We ran r2SCAN on ilmenite-type ZnTiO$_{3}$ (0001) (4.6 Å thick film) and found that its ionization energy is 6.25 eV.